formula & symmetry & method & result \\
\hline
Tl3AgMn2Cl8 & P-3m1, No. 164 & HSE06 hybrid DFT & calculated band gap 4.21 eV \\
CaRuP & P4/nmm & r2SCAN meta-GGA & shear modulus 47.6 GPa; Young's modulus 116 GPa; Poisson ratio 0.22; density 5.16 g/cm³; hydrostatic bulk modulus 42.2 GPa; universal anisotropy index 5.6 \\
In8Sn2Bi & C2/m & r2SCAN meta-GGA & formation energy 0.07 eV per atom \\
Pd5Zn6 & Immm, No. 71 & r2SCAN meta-GGA & plasma frequency 5.57 eV; rms Fermi velocity 7.41 ×10⁵ m/s; resistivity times mean free path 13.1 ×10⁻¹⁶ Ω m²; lowest plasma frequency 4.82 eV; highest plasma frequency 6.25 eV; resistivity times mean free path along best axis 10.8 ×10⁻¹⁶ Ω m² \\